Q: What does r2SCAN molecular dynamics give for the recoil ejection of O from the surface of amorphous SiO2 with 4.1 Si-CH3 per nm² (kick along the outward normal to the O atom, which has 2 O-Si bonds to the surface and lies 1.86 Å below the highest atom, 1.45 nm² cell at 0 K, one trajectory after a recoil of 10.5 eV) (remark: a learned potential made the glass)?
A: The local magnetic moment in the atomic spheres of the O at 4.95 fs is 0.00 μ_B, the local magnetic moment in the atomic spheres of the O at 11.02 fs is 0.00 μ_B, the local magnetic moment in the atomic spheres of the O at 19.48 fs is 0.17 μ_B, the local magnetic moment in the atomic spheres of the O at 31.48 fs is 1.33 μ_B, the local magnetic moment in the atomic spheres of the O at 47.98 fs is 1.48 μ_B and the local magnetic moment in the atomic spheres of the O at 65.98 fs is 1.53 μ_B.